Computed values

| Crystal | Space group | Case | Functional | Remark | Result | experiment |
|---|---|---|---|---|---|---|
| PbTiNAs | P3m1 | - | r²SCAN | - | calculated energy band gap 0.0 eV | - |
| Tl2ClI | - | free-standing 2D crystal, +6% biaxial strain in its plane | PBE | - | avg. NN distance rNN 3.055 Å; thickness excluding van der Waals radii 3.206 Å; distance from thallium to the closest atom in its first coordination shell 2.905 Å; longest Tl–X distance (X = first-shell neighbor) 3.638 Å | - |
| matlockite-type bismuthyl iodide | - | +0.8% biaxial strain in the (001) plane | HSE06@PBE | - | calculated energy band gap 2.3 eV | unstrained BiOI (PbFCl type, P4/nmm): band gap 1.8 eV (approximate) |
| rhombohedral zinc germanium nitride | R3m, rhombohedral | - | PBE | doubtful: it includes the strain energy of another functional's geometry | E_form 0.0 eV per atom | - |
| tetragonal LaRh2As2 | P4/nmm, tetragonal | -1.5% biaxial strain in the (001) plane | PBE | - | electronic density of states near the Fermi level (within about 0.2 eV) 0.642 states/eV per atom; E_strained − E_unstrained 4.414 meV/atom; average in-plane stress (σxx + σyy)/2 (tensile > 0) -2.364 GPa | - |
| CaHgCl4 | - | free-standing 2D crystal | HSEsol | - | conduction band minimum below the vacuum level 4.6 eV | - |
| rhombohedral ScInGa2O6 | R3, rhombohedral | - | PBEsol | doubtful | directional harmonic mean hole mass ⟨1/mh*⟩⁻¹ 1.996 m0 | - |
| Pb2HgTe3 | Imm2 | - | PBE | doubtful | electronic density of states near the Fermi level (within about 0.2 eV) 0.066 states/eV per atom | - |
| 2H-tungsten diselenide | P63/mmc, hexagonal | - | HSE06@PBE | - | calculated energy band gap 1.4 eV | band gap 1.2 eV (layer-type) |
| Sn3Si5 | Cmm2 | - | GFN1-xTB (tight binding) | - | lowest q = 0 optical phonon frequency ν_opt (minus sign if imaginary) 36.66 cm^-1 | - |
| trigonal Pd3CuSn4 | P-3m1, trigonal | on the lattice of Au3CuSn4 | r²SCAN | - | lowest q = 0 optical phonon frequency ν_opt (minus sign if imaginary) 42.67 cm^-1 | - |
| cubic CrIr3 | Pm-3m, cubic | - | LDA | without LO-TO splitting | maximum zone-center phonon frequency (no LO-TO splitting) 192 cm^-1 | - |
| trigonal TiReS4 | P-3m1, trigonal | - | PBE+D3(BJ) | - | E_form -0.8 eV per atom | - |
| monoclinic SnSSe | Cm, monoclinic | - | PBEsol | - | mass per unit volume 5.131 g/cm3; avg. NN distance rNN 2.621 Å; a-axis lattice constant 12.85 Å; unit-cell edge length b 7.491 Å; lattice parameter c 7.483 Å; angle between the a and c axes of the conventional cell 124.3 deg | - |
| tetragonal Ga5PSb4 | P4/mmm, tetragonal | at 4.5 GPa | r²SCAN | - | a-axis lattice constant 3.520 Å; mass per unit volume 7.117 g/cm3; avg. NN distance rNN 2.905 Å; distance from antimony to the closest atom in its first coordination shell 3.007 Å; longest Sb–X distance (X = first-shell neighbor) 3.520 Å; ΔV/V -6.897 % | - |
| rhombohedral ZrTaSi2 | R-3m, rhombohedral | - | LDA | - | E_form -0.4 eV per atom | - |